1. Ca₂Sn₃O₈ (C2/m): r2SCAN theoretical density 5.20 g/cm^3, E_compound − E_competing phases 16 meV per atom, E_coh per atom 5.13 eV atom⁻¹
2. magnesium ditelluride (MgTe₂) (P3̄m1), spin polarisation off: rev-vdW-DF2 formation enthalpy -0.33 eV atom⁻¹
3. Bi₅Fe₂O₁₂ (C2/m): r2SCAN+U theoretical density 8.65 g/cm^3, E_compound − E_competing phases 57 meV per atom, density of states at the Fermi level 0.27 per eV per atom
4. K2Ag2HfTe4 (C222), (010) surface: r2SCAN+rVV10 E_vac − E_VBM 3.09 eV
5. calcium nitride (Ca₃N₂) (P3̄m1): AFQMC on cohesion (against r2SCAN) change in cohesive energy on going from DFT to auxiliary-field QMC -0.27 eV atom⁻¹
6. V2SiO5 (Fddd): r2SCAN+U maximum atomic magnetic moment μ_max 1.48 μB, magnetization 0.00 T, energy of the lowest non-ferromagnetic order relative to the ferromagnetic state -101 meV per magnetic atom
7. Sb4Te3 (R-3m): r2SCAN+D4 theoretical density 6.36 g/cm^3, E_compound − E_competing phases 7 meV per atom, density of states at the Fermi level 0.03 per eV per atom
8. zirconium diarsenide (ZrAs₂) (Pnma): r2SCAN formation enthalpy -0.96 eV atom⁻¹
9. Ti₂MoPb (P4/mmm): r2SCAN volume per atom 17.8 A^3/atom
10. SrAg₂Se₂ (P3̄m1): r2SCAN net magnetic moment μ 0.00 μB per atom
11. BaB₂S₄ (Cc): r2SCAN+rVV10 theoretical density 3.25 g/cm^3, E_compound − E_competing phases -21 meV per atom, E_coh per atom 5.04 eV atom⁻¹
12. Bi₄MnFe₃O₁₂ (P1): r2SCAN+U formation enthalpy -1.56 eV atom⁻¹